formula	symmetry	case	method	calculated gap between filled and empty levels [eV]
Y2HfO5	C2/c	neutral O vacancy (site 3 of 3), 32-atom cell	LC-ωPBE	7.076
zirconium silicon sulfide	P4/nmm	substitutional antimony on the silicon site (Sb_Si), substituted fraction x = 1/8	LDA (VWN)	0.000